DFT-r2SCAN predicts that GaZr$_3$Sn$_3$NbTe$_4$ in C2 has a magnetic moment per atom of 0.00 Bohr magnetons per atom.
DFT-r2SCAN predicts that CaCdBe(SO$_4$)F$_4$ in Pmma has a ΔE$_f$ of -2.68 eV atom⁻¹.
DFT-r2SCAN gives PbAs$_2$O$_6$(10$\bar{1}$2) surface in P$\bar{3}$1m a surface energy σ of 0.58 J m-2.
DFT-HSE06 gives wollastonite (calcium metasilicate) in P$\bar{1}$ a computed lowest direct bandgap of 6.81 eV, a volumetric mass density of 2.89 g cm⁻³ and an energy above the lowest-energy combination of other phases of -26 meV per atom. Experimentally, it has a density of 2.905 g/cm³ (wollastonite, triclinic).
DFT-PBEsol predicts that LaCo$_2$P$_4$ in I4/mmm has a bulk modulus B of 143 GPa.
DFT-r2SCAN predicts that Gd$_{15}$TiO$_{24}$ in C2 (remark: the magnetic order is undecided) has a magnetic moment per atom of 0.50 Bohr magnetons per atom.
DFT-HSE06 gives ordered ZnTe$_{0.25}$Se$_{0.5}$S$_{0.25}$ in I$\bar{4}$2m a mean atomic volume of 23.6 Å3/atom.
r2SCAN+rVV10 predicts that the (111) surface of AgCu2NbTe4 in P-42m (remark: may be polar) has a surface energy σ of 0.68 J m-2.
DFT-r2SCAN predicts that V$_2$ReN$_3$ in P$\bar{6}$m2 has a volumetric mass density of 10.15 g cm⁻³, an energy above the lowest-energy combination of other phases of 218 meV per atom, an energy of cohesion of 5.92 eV atom⁻¹ and a DOS at E$_F$ of 0.50 per eV per atom.
DFT-r2SCAN predicts that calcium silicon nitride (CaSiN$_2$) in P2$_1$2$_1$2$_1$ has a volumetric mass density of 3.24 g cm⁻³, an energy above the lowest-energy combination of other phases of -68 meV per atom and an energy of cohesion of 5.53 eV atom⁻¹.
vdW-DF-cx predicts that Pt$_2$B(0001) surface in P$\bar{3}$m1 has a surface energy σ of 1.85 J m-2.
DFT-r2SCAN predicts that ScIr7 in Fm-3m has a magnetic moment per atom of 0.00 Bohr magnetons per atom.
DFT-HSE06 predicts that Mg$_2$ZnO$_3$ in P$\bar{3}$m1 has a computed lowest direct bandgap of 5.08 eV, a volumetric mass density of 4.75 g cm⁻³ and an energy above the lowest-energy combination of other phases of 43 meV per atom.
r2SCAN+rVV10 predicts that Ca$_4$PrTb$_3$Al$_4$Te$_{16}$ in P1 has a volumetric mass density of 4.91 g cm⁻³ and an energy above the lowest-energy combination of other phases of 24 meV per atom.
DFT-r2SCAN gives Pd$_6$PtGeTe$_2$ in I4mm a ΔE$_f$ of -0.25 eV atom⁻¹.
DFT-r2SCAN predicts that La$_2$NiGa$_2$ in Cmcm has a magnetic moment per atom of 0.00 Bohr magnetons per atom.
optB86b-vdW gives Li$_6$MgTe$_4$ in P4$_2$/nmc a magnetic moment per atom of 0.00 Bohr magnetons per atom.
r2SCAN+rVV10 gives zinc blende magnesium telluride a magnetic moment per atom of 0.00 Bohr magnetons per atom.
RPBE gives WSi(110) surface in P4/nmm (slab: large) a ΔE_H (RPBE) of -0.29 eV.
DFT-r2SCAN predicts that MoTc$_2$B(131) surface in Cmcm has a surface energy σ of 3.33 J m-2.
DFT-r2SCAN predicts that NiCu$_2$Ga$_5$(0001) surface in R$\bar{3}$m (slab: large) has a r²SCAN adsorption energy of H of -0.40 eV.
r2SCAN+rVV10 gives Cs$_3$Ta$_{14}$W$_8$Sn$_2$Sb$_4$ in C2/m a magnetic moment per atom of 0.00 Bohr magnetons per atom.
r2SCAN+rVV10 gives TlMg$_3$In$_5$Te$_{12}$ in I$\bar{4}$ a bulk modulus B of 27 GPa.
DFT-r2SCAN predicts that CuGe$_2$As$_3$ in Cc has a magnetic moment per atom of 0.00 Bohr magnetons per atom.